First-principles data

We ran r²SCAN on Pd at the Σ3 (112)[1-10] symmetric tilt grain boundary in fcc Cu (substituting for Cu 2.5 Å from the boundary plane, one solute atom per 0.63 nm²) (remark: this method missed its lab check) and found that its segregation energy from substitutional solution in bulk copper (negative when the solute is bound) is -0.01 eV.
We ran r²SCAN on tantalum at the coincidence-lattice interface of copper (111) with the nitrogen-terminated (0001) face of WC-type TaN (substitutional solute on the Cu sublattice at 0.3 Å from the interfacial plane, 0.66 nm² per solute, 4:3 supercell matching, rotation 30°, in-plane strain in TaN of -0.6% and -0.6%) (remark: not checked against measurements; an idealized interface, with no sites tried inside the TaN; the two sides sheared, so it depends on the coverage) and found that its segregation energy from substitutional solution in bulk copper (negative when the solute is bound) is -3.03 eV.